Computed values

Formula & Space group & Case & measured & Functional & Remark & Result \\
\hline
KBe2BO3H2 & R32 & - & - & DFT (r2SCAN) & - & mean electron effective mass 0.73 m_e \\
Sn4NiPd & P4/mmm & - & - & BLYP & - & formation energy -0.07 eV/atom \\
CuCo2Zr2 & Immm & - & - & vdW-DF3-opt1 & - & computed band gap 0.00 eV \\
Cu2CdGeTe4 & I-42m & - & - & PET-MAD-S 1.6+D3(BJ) (machine-learned potential) & - & volume 28.1 Å³/atom \\
ordered Ga0.5Al0.5As0.5Sb0.5 & P3m1 & - & - & DFT (r2SCAN) & - & formation energy -0.31 eV/atom \\
L12 Ru3Nb & - & +2.4% [110] uniaxial strain, lateral dimensions fixed & unstrained Ru3Nb (phase not stated): band gap 0 eV (a metal, no gap) & DFT (r2SCAN) & - & computed band gap 0.00 eV \\
MnFe3B4 & Pmm2 & - & - & DFT-LDA & - & magnetocrystalline anisotropy per volume (positive for an easy axis) -1.186 MJ/m³; orbital moment of the most magnetic element 0.012 μB; Poisson's ratio (Hill average) 0.292; longitudinal speed of sound in a polycrystal 8.524 km/s; transverse speed of sound in a polycrystal 4.623 km/s; elastic Debye temperature 782.2 K \\
Sr2NbN3 & C2/c & +2% biaxial strain in the (001) plane & - & DFT (PBEsol) & doubtful & mean electron effective mass 2.20 m_e \\